Simulation summary

Crystal, Symmetry, Method, Result
Mg2ZnF6, Pnnm, DFT (r2SCAN), static dielectric constant ε0 5.2
La4Cu4O4Se3S, "P4mm, No. 99", DFT (r2SCAN), most intense Raman peak 64 cm^-1; percent of the area under the Raman spectrum due to the strongest band 33; differential Raman cross section per unit volume of the strongest line 1000 ×10⁻⁹ per cm per sr; differential Raman cross section per unit volume summed over all lines 3200 ×10⁻⁹ per cm per sr; orientationally averaged clamped-ion permittivity 7.01